Simulation summary

DFT (PBEsol) gives cubic TlMnCl3 a largest atomic spin magnetic moment of 4.265 Bohr magnetons. Experimentally, TlMnCl3 (phase not stated) has an ordered moment of 4.7 μB (for Mn, 4.2 K, neutron diffraction). HISS predicts that MgCu2O4 (Imma) has a largest atomic spin magnetic moment of 0.831 Bohr magnetons. r2SCAN meta-GGA gives Ba4NiSbO8 (Cmmm, No. 65) a largest atomic spin magnetic moment of 1.011 Bohr magnetons. HSE06+D3(BJ) gives NpOI (P4/nmm, No. 129) a largest atomic spin magnetic moment of 3.408 Bohr magnetons. r2SCAN+D4 predicts that SrCuO6I (P312, No. 149) has a largest atomic spin magnetic moment of 1.019 Bohr magnetons. HSE06 hybrid DFT predicts that the (100) face of CdVO3 (Pnma, No. 62) (7.1-Å-thick slab) has a largest atomic spin magnetic moment of 0.782 Bohr magnetons. HISS predicts that the (010) face of WV2IrO8 (Imm2, No. 44) (9.9-Å-thick slab) has a largest atomic spin magnetic moment of 1.397 Bohr magnetons. r2SCAN meta-GGA gives the (110) face of MnSn4Te5 (I4, No. 79) (13.8-Å-thick slab) (remark: not the ground state) a largest atomic spin magnetic moment of 4.545 Bohr magnetons. r2SCANh predicts that Ba3HfFe2O9 (P-3m1, No. 164) has a largest atomic spin magnetic moment of 3.672 Bohr magnetons. r2SCAN meta-GGA gives CsVP2S7 (C2) a largest atomic spin magnetic moment of 1.807 Bohr magnetons. r2SCAN meta-GGA gives Cu2NiSiO5 (C2/m, No. 12) a largest atomic spin magnetic moment of 1.699 Bohr magnetons. HISS gives Mn4CrSe8 (R-3m, No. 166) a largest atomic spin magnetic moment of 4.526 Bohr magnetons. HSE06 hybrid DFT predicts that UOS (P4/nmm, No. 129) has a largest atomic spin magnetic moment of 1.699 Bohr magnetons. In the lab, it shows an ordered moment of 2 μB (PbFCl type, for U). r2SCAN meta-GGA gives BGe11N16 (P1, No. 1) a largest atomic spin magnetic moment of 0.280 Bohr magnetons. DFT (PBEsol) predicts that a neutral O vacancy defect (Vac_O) (site 2 of 4) in MgCu2P2O8 (C2, No. 5) (52-site supercell) has a largest atomic spin magnetic moment of 0.615 Bohr magnetons. HSE06 hybrid DFT gives substitutional Cr on the Ag site (Cr_Ag) in delafossite AgInO2 (R-3m, No. 166) (7.69% Cr doping) (remark: doubtful: differences from other cells or methods may come from unequal k-meshes, smearings or other settings) a largest atomic spin magnetic moment of 3.482 Bohr magnetons.